Simulation summary

ordered W0.8Mo0.2Cr (#123) by DFT (r2SCAN) → absorptive part of the interband relative permittivity at 3 eV 26, absorptive part of the interband relative permittivity at 5 eV 23
Y2PtAu3Al4 (#115) by DFT (r2SCAN) → absorptive part of the interband relative permittivity at 0.5 eV 64, absorptive part of the interband relative permittivity at 0.75 eV 38, absorptive part of the interband relative permittivity at 1 eV 30, absorptive part of the interband relative permittivity at 1.25 eV 22, absorptive part of the interband relative permittivity at 1.5 eV 17, absorptive part of the interband relative permittivity at 2 eV 12
Nb2Ni2Pd (#127) by DFT (r2SCAN) → absorptive part of the interband relative permittivity at 0.5 eV 64, absorptive part of the interband relative permittivity at 0.75 eV 41, absorptive part of the interband relative permittivity at 1 eV 29, absorptive part of the interband relative permittivity at 1.25 eV 32, absorptive part of the interband relative permittivity at 1.5 eV 30, absorptive part of the interband relative permittivity at 2 eV 22
AuSn2Se (#166) by r2SCAN+rVV10 → absorptive part of the interband relative permittivity at 3 eV 11, absorptive part of the interband relative permittivity at 5 eV 3.8